Simulation summary

We ran SevenNet-l3i5 (machine-learned potential) on monoclinic Rb2Ga2SeTe3 (C2) and found that its lowest optical phonon at the zone centre (negative if imaginary) is 28.67 cm⁻¹.
When BaPtIn5 (P4/mmm) is calculated with MACE-MPA-0 (machine-learned potential), the shear modulus (Hill average) is 28.74 GPa, the Young's modulus (Hill average) is 72.06 GPa, the elastic constant C11 is 93.98 GPa, the elastic constant C12 is 29.25 GPa, the elastic constant C13 is 30.49 GPa and the elastic constant C33 is 72.73 GPa.
We ran rVV10 on rhombohedral GaSb3Se4Te2 (R3m) and found that its formation energy is -0.19 eV per atom.
When trigonal Ti3V3C2N4 (P3m1) is calculated with MACE-MPA-0 (machine-learned potential), the lowest optical phonon at the zone centre (negative if imaginary) is 96.45 cm⁻¹.
When tetragonal TaNb2Au3 (P4/mmm) (fixed TaNb2Rh3 cell) is calculated with SG4, the computed band gap is 0.00 eV.
We ran HISS on monoclinic K2NiF2Br2 (C2/m) and found that its largest spin moment on one atom is 1.732 μB.
We ran DFT (r2SCAN) on orthorhombic OsCu5 (Cmmm) and found that its density of states within about 0.2 eV of the Fermi level is 0.655 states/eV per atom.
Experiment gives WN (phase not stated) a density of 15940 kg/m³. When orthorhombic WN (Pnma) is calculated with DFT (r2SCAN), the density is 16.18 g/cm³, the mean distance to the nearest neighbour is 2.172 Å, the lattice constant a is 5.719 Å, the lattice constant b is 2.846 Å, the lattice constant c is 4.991 Å and the shortest distance from W to another atom is 2.172 Å.
We ran PBEsol+DMFT on Ru2Pt (C2/c) and found that its largest lasting moment of a d shell in the paramagnet is 0.136 μB, its largest instantaneous moment of a d shell is 1.600 μB and its mass enhancement of the quasiparticles is 1.164.
We ran OFR2 on rhombohedral Sc2YAlO6 (R-3) and found that its volume is 11.7 Å³ per atom.
We ran DFT-LDA on spinel CdIn2O4 (Fd-3m) and found that its formation energy is -1.65 eV per atom.
We ran DFT-LDA on hexagonal Ti2VC2Si (P-6m2) and found that its formation energy is -0.82 eV per atom.